Calculations on Nb_{W}^0 in tetragonal NbW2Mo5 (#139) (32-atom cell, chemical potentials of the pure elements) with r2SCAN+D3(BJ) yield an E_form of -0.33 eV. Calculations on a sheet of 2H-VSe2 (P63/mmc) (3 layers) with r2SCAN+D3(BJ)-ATM yield a calculated E_gap of 0.28 eV. Calculations on Na2CuAs (Cmcm) with DD-RSH-CAM yield a calculated largest E_g near the Fermi energy of 1.543 eV and a calculated HOMO-LUMO gap of 1.543 eV. With MACE-MPA-0 (machine-learned potential), we obtain for a (1 0 0)-oriented surface of ThSi2-type USi2 (5.8 Å thick) a surface energy γ of 1.53 J/m2.